First-principles data

a-InGaZnO$_{4}$ (cooling rate 270 K/ps), In atom (bonded to 6 O; 3.22 Å from the defect) at interstitial H (charge -1; as H on metal; nearest metals Ga at 1.7 Å, Zn at 1.8 Å, Zn at 2.6 Å, In at 3.0 Å and Ga at 3.1 Å) by HSE06 on r²SCAN geometries (remark: such values missed their lab check, which had only other elements; a learned potential made the glass; usually not the lowest form at this charge) → ¹¹⁵In nuclear quadrupole coupling constant (C_Q) -193 MHz